Computed values

Calculations on 3C-SiC in F-43m (-1.5% biaxial strain in the (111) plane) with PBE0@PBE yield a calculated minimum vertical band gap of 6.313 eV. In the lab, unstrained SiC (3C, F-43m) shows a smallest direct gap of 6.0 eV (298 K).
Calculations on BiF5 in P63/mmc with optB88-vdW yield a calculated minimum vertical band gap of 1.410 eV.